DFT results

Crystal & Space group & Method & Remark & Mixing energy relative to Mg2AsBr and Mg2AsCl in the R-3m structure [meV/atom] \\
\hline
Mg8As4BrCl3 & No. 166 & PBE & doubtful: the cell and its end members may not have kept one structure & 2.057 \\